DFT results

Formula; System; Method; Remark; Formation energy (against Ni(s), CH4(g), NH3(g) and H2(g)) [eV]
Ni(Me-amd) adsorbed on Al-terminated Ni2Al3(10-11); Me-amd: N,N'-dimethylacetamidinate; rev-vdW-DF2; this method missed its lab check; 2.02